Computed values

r²SCAN gives NaGeO(AsO$_{4}$) [Pna2$_{1}$] a net magnetic moment of 0.00 μB/atom.

r²SCAN+U predicts that Co$_{3}$Fe$_{2}$F$_{15}$ [C2/c] has a net magnetic moment of 0.00 μB/atom.

r²SCAN+rVV10 predicts that Hg$_{2}$AlBr$_{4}$ [P-1] has a net magnetic moment of 0.00 μB/atom.

r²SCAN gives Pa$_{6}$Rh$_{16}$Si$_{7}$ [Fm-3m] a net magnetic moment of 0.00 μB/atom.